| Crystal | Space group | Theory | Volume [Å³ per atom] |
|---|---|---|---|
| monoclinic IrMoO5 | P21/c, monoclinic | r²SCAN+rVV10 | 11.9 |
| trigonal Hf8N7 | P-3m1, trigonal | DFT (r2SCAN) | 12.4 |
| La2NiInO6 | P63/mcm | r²SCAN+U | 16.0 |
| orthorhombic Ba3Al2N4 | Pnma, orthorhombic | DFT (r2SCAN) | 17.7 |
| CoThCl6 | Pnna | HSE06+D3 | 29.4 |
| tetragonal Sr3LaFe4Zn4As8 | P4mm, tetragonal | DFT (r2SCAN) | 20.5 |
| orthorhombic YFe5CoNi3Si4 | Ima2, orthorhombic | DFT (r2SCAN) | 12.7 |
| rhombohedral Fe4AlGeO8 | R3, rhombohedral | DFT (r2SCAN) | 10.3 |